Computed values

Q: What does GGA-PBE give for a (110)-oriented HfZrZn surface (space group I4mm) (6.8 Å film) (remark: doubtful: it includes the strain energy of another functional's geometry)?
A: The surface energy is 1.7 J/m2.

Q: What does SCAN give for a (100)-oriented Ga3AsSb2 surface (space group I-4m2) (4.2 Å film) (remark: doubtful: it includes the strain energy of another functional's geometry)?
A: The surface energy is 0.5 J/m2.

Task: estimate the r²SCAN+D4 result for a (11-20)-oriented ordered Hg0.5Mg0.5Se0.5Te0.5 surface (space group R3m) (13.5 Å film) (remark: doubtful: it includes the strain energy of another functional's geometry).
Answer: surface energy 0.3 J/m2

Q: What does GGA-PBE give for the (111) surface of L12 TiCo3 (space group Pm-3m) (4.1 Å film) (remark: doubtful: it includes the strain energy of another functional's geometry)?
A: The surface energy is 2.3 J/m2.